DFT results

[r²SCAN] one additional H atom incorporated in an amorphous Ta50Si20N30 matrix, in one cell, at the highest saddle of the easiest endless path, with nearby atoms Si 1.53, Ta 2.23, Ta 2.41 Å away (remark: a learned potential made the glass): imaginary vibrational wavenumber of the hydrogen atom in a frozen host matrix, lowest of three modes = 312 cm⁻¹, vibrational wavenumber of H in the frozen host (intermediate of three modes) = 722 cm⁻¹, ν_max of the three H modes (host fixed) = 1851 cm⁻¹